Simulation summary

| compound | case | functional | remark | result |
|---|---|---|---|---|
| hydrogen-free silicon oxycarbide glass with 9 atomic percent carbon (simulated as Si42C10O64) | one Ar atom | transition-state theory on rev-vdW-DF2 on r2SCAN+rVV10 geometries | not checked against measurements; the glass is a bond-switching model; uncertain by an order of magnitude or more; a real film may be far more permeable; in some cells the top is approximate, as no saddle converged | log10 of the permeability in mol/(m s Pa) (dilute gas, 200 °C, median over 5 cells) -25.7; log10 of the permeability in mol/(m s Pa) (dilute gas, 400 °C, median over 5 cells) -22.2; log10 of the permeability in mol/(m s Pa) (dilute gas, 900 °C, median over 5 cells) -18.7 |
| amorphous hydrogenated silicon carbonitride (a-SiCN:H) containing 39 at.% hydrogen (Si36N22C28H54 model) | one NH3 molecule, at one cell's bottleneck, centred 1.84 Å from the nearest atom of the undisturbed glass, closest contact H to H 1.97 Å | transition-state theory on r2SCAN+rVV10 | not checked against measurements; the glass is a bond-switching model; uncertain by an order of magnitude or more; a real film may be far more permeable | log10 of the permeability in mol/(m s Pa) (that cell's, dilute gas, 200 °C) -14.9; log10 of the permeability in mol/(m s Pa) (that cell's, dilute gas, 400 °C) -14.6 |
| methylated silica glass (SiCOH) with three Si atoms for every two methyl groups (simulation cell Si27C18O45H54) | one Kr atom | transition-state theory on rev-vdW-DF2 on r2SCAN+rVV10 geometries | not checked against measurements; the glass is a bond-switching model; uncertain by an order of magnitude or more; a real film may be far more permeable; in some cells one of the path's saddles is unconfirmed, so the barrier may be too low | log10 of the permeability in mol/(m s Pa) (dilute gas, 25 °C, median over 5 cells) -20.1; log10 of the permeability in mol/(m s Pa) (dilute gas, 200 °C, median over 5 cells) -17.8; log10 of the permeability in mol/(m s Pa) (dilute gas, 400 °C, median over 5 cells) -16.6 |
| low-density amorphous SiO2 | one H2O molecule, at one cell's bottleneck, in a ring of 9 Si and 9 O atoms, centred 2.33 Å from the nearest atom of the undisturbed glass, closest contact H to O 1.86 Å | transition-state theory on r2SCAN+rVV10 | not checked against measurements; the glass is a bond-switching model; uncertain by an order of magnitude or more; a real film may be far more permeable | log10 of the permeability in mol/(m s Pa) (that cell's, dilute gas, 200 °C) -15.8; log10 of the permeability in mol/(m s Pa) (that cell's, dilute gas, 400 °C) -15.6; log10 of the permeability in mol/(m s Pa) (that cell's, dilute gas, 900 °C) -15.2 |
| glassy Al2O3 | one Kr atom, at one cell's bottleneck, in a ring of 5 Al and 5 O atoms, centred 1.56 Å from the nearest atom of the undisturbed glass, closest contact Kr to O 2.46 Å | transition-state theory on r2SCAN+rVV10 | not checked against measurements; a learned potential made the glass; bonds of the glass change; one of the path's saddles is unconfirmed, so the barrier may be too low; a lower path may be missing; the top is approximate, as no saddle converged; uncertain by an order of magnitude or more; a real film may be far more permeable | log10 of the permeability in mol/(m s Pa) (that cell's, dilute gas, 25 °C) -123.0; log10 of the permeability in mol/(m s Pa) (that cell's, dilute gas, 200 °C) -82.8; log10 of the permeability in mol/(m s Pa) (that cell's, dilute gas, 400 °C) -62.4 |
| amorphous SiOCN network in which 11% of the atoms are hydrogen (simulation cell Si40O40N18C10H14) | one CO2 molecule | transition-state theory on PBE0-D3(BJ) on r2SCAN+rVV10 geometries | not checked against measurements; the glass is a bond-switching model; for the intact gas, which may also react with the glass; uncertain by an order of magnitude or more; a real film may be far more permeable | log10 of the permeability in mol/(m s Pa) (dilute gas, 200 °C, median over 5 cells) -23.5; log10 of the permeability in mol/(m s Pa) (dilute gas, 400 °C, median over 5 cells) -21.1 |
| OH-containing amorphous SiO2 (OH/Si molar ratio 1/6, cell composition Si36O75H6) | one CO2 molecule, at one cell's bottleneck, centred 0.7 Å from the nearest atom of the undisturbed glass, closest contact O to H 1.97 Å | transition-state theory on r2SCAN+rVV10 | not checked against measurements; the glass is a bond-switching model; may hold only below about 10^4 Pa; a lower path may be missing; uncertain by an order of magnitude or more; a real film may be far more permeable | log10 of the permeability in mol/(m s Pa) (that cell's, dilute gas, 25 °C) -24.1 |
| hydrogenated silicon nitride glass (SiN:H, H atomic fraction 20%) represented by Si44N62H26 | one HF molecule | transition-state theory on PBE0-D3(BJ) on r2SCAN+rVV10 geometries | not checked against measurements; the glass is a bond-switching model; may hold only below about 10^-1 Pa; for the intact gas, which may also react with the glass; may be too low, as a cell with no path isn't counted; uncertain by an order of magnitude or more; a real film may be far more permeable; in some cells one of the path's saddles is unconfirmed, so the barrier may be too low | log10 of the permeability in mol/(m s Pa) (dilute gas, 25 °C, median over 3 cells) -20.3 |
| glassy HfO2 | one Kr atom, at one cell's bottleneck, in a ring of 5 Hf and 5 O atoms, centred 0.69 Å from the nearest atom of the undisturbed glass, closest contact Kr to Hf 2.53 Å | transition-state theory on r2SCAN+rVV10 | not checked against measurements; a learned potential made the glass; bonds of the glass change; a lower path may be missing; uncertain by an order of magnitude or more; a real film may be far more permeable | log10 of the permeability in mol/(m s Pa) (that cell's, dilute gas, 25 °C) -125.9; log10 of the permeability in mol/(m s Pa) (that cell's, dilute gas, 200 °C) -84.8; log10 of the permeability in mol/(m s Pa) (that cell's, dilute gas, 400 °C) -64.0 |
| organosilicate glass (SiCOH) with 25% of the bridging O atoms replaced by CH2 (Si32C16O48H32 supercell) | one HCl molecule | transition-state theory on PBE0-D3(BJ) on r2SCAN+rVV10 geometries | not checked against measurements; the glass is a bond-switching model; uncertain by an order of magnitude or more; a real film may be far more permeable; in some cells the top is approximate, as no saddle converged, or what the saddle joins is unconfirmed, or the barrier is only a lower bound for its path, or a lower path may be missing | log10 of the permeability in mol/(m s Pa) (dilute gas, 200 °C, median over 5 cells) -22.2; log10 of the permeability in mol/(m s Pa) (dilute gas, 400 °C, median over 5 cells) -20.0 |
| glassy Si2N2O | one Kr atom | transition-state theory on r2SCAN on r2SCAN+rVV10 geometries | not checked against measurements; a learned potential made the glass; uncertain by an order of magnitude or more; a real film may be far more permeable | log10 of the permeability in mol/(m s Pa) (dilute gas, 25 °C, median over 5 cells) -130.1; log10 of the permeability in mol/(m s Pa) (dilute gas, 200 °C, median over 5 cells) -87.4; log10 of the permeability in mol/(m s Pa) (dilute gas, 400 °C, median over 5 cells) -65.8; log10 of the permeability in mol/(m s Pa) (dilute gas, 900 °C, median over 5 cells) -44.0 |
| amorphous SiBCN network in which 8% of the atoms are hydrogen (simulation cell Si28B24N54C8H10) | one NH3 molecule | transition-state theory on rev-vdW-DF2 on r2SCAN+rVV10 geometries | not checked against measurements; the glass is a bond-switching model; for the intact gas, which may also react with the glass; uncertain by an order of magnitude or more; a real film may be far more permeable; in some cells the gas only turns or shifts at the saddle, or the barrier is only a lower bound for its path, or a lower path may be missing, or counted from a lower form of the glass | log10 of the permeability in mol/(m s Pa) (dilute gas, 200 °C, median over 5 cells) -24.2; log10 of the permeability in mol/(m s Pa) (dilute gas, 400 °C, median over 5 cells) -21.6 |
| amorphous Si4O5N2 | one NO molecule, at one cell's bottleneck, in a ring of 7 Si, 2 N and 5 O atoms, centred 1.81 Å from the nearest atom of the undisturbed glass, closest contact N to O 2.17 Å | transition-state theory on r2SCAN+rVV10 | not checked against measurements; a learned potential made the glass; the search can miss sites where the gas takes an electron or reacts; uncertain by an order of magnitude or more; a real film may be far more permeable | log10 of the permeability in mol/(m s Pa) (that cell's, dilute gas, 25 °C) -51.6; log10 of the permeability in mol/(m s Pa) (that cell's, dilute gas, 200 °C) -38.5; log10 of the permeability in mol/(m s Pa) (that cell's, dilute gas, 400 °C) -31.8; log10 of the permeability in mol/(m s Pa) (that cell's, dilute gas, 900 °C) -24.9 |
| Si30C10O55H30 model of organosilicate glass (SiCOH) with a methyl-to-silicon ratio of 1:3 | one Kr atom | transition-state theory on r2SCAN on r2SCAN+rVV10 geometries | not checked against measurements; the glass is a bond-switching model; uncertain by an order of magnitude or more; a real film may be far more permeable | log10 of the permeability in mol/(m s Pa) (dilute gas, 25 °C, median over 5 cells) -29.4; log10 of the permeability in mol/(m s Pa) (dilute gas, 200 °C, median over 5 cells) -23.6; log10 of the permeability in mol/(m s Pa) (dilute gas, 400 °C, median over 5 cells) -20.7 |
| amorphous Si36F8O68 representing fluorosilicate glass (SiOF) with 7 at.% F | one Cl2 molecule, at one cell's bottleneck, in a ring of 12 Si and 12 O atoms, centred 2.47 Å from the nearest atom of the undisturbed glass, closest contact Cl to F 2.77 Å | transition-state theory on r2SCAN+rVV10 | not checked against measurements; the glass is a bond-switching model; uncertain by an order of magnitude or more; a real film may be far more permeable | log10 of the permeability in mol/(m s Pa) (that cell's, dilute gas, 200 °C) -20.2; log10 of the permeability in mol/(m s Pa) (that cell's, dilute gas, 400 °C) -18.7; log10 of the permeability in mol/(m s Pa) (that cell's, dilute gas, 900 °C) -17.2 |
| glassy Al2SiO5 | one triplet O2 molecule, at one cell's bottleneck, in a ring of 2 Al, 3 Si and 5 O atoms, centred 1.64 Å from the nearest atom of the undisturbed glass, closest contact O to Al 2.01 Å | transition-state theory on r2SCAN+rVV10 | not checked against measurements; a learned potential made the glass; the search can miss sites where the gas takes an electron or reacts; uncertain by an order of magnitude or more; a real film may be far more permeable | log10 of the permeability in mol/(m s Pa) (that cell's, dilute gas, 25 °C) -59.4; log10 of the permeability in mol/(m s Pa) (that cell's, dilute gas, 200 °C) -43.4; log10 of the permeability in mol/(m s Pa) (that cell's, dilute gas, 400 °C) -35.2; log10 of the permeability in mol/(m s Pa) (that cell's, dilute gas, 900 °C) -26.8 |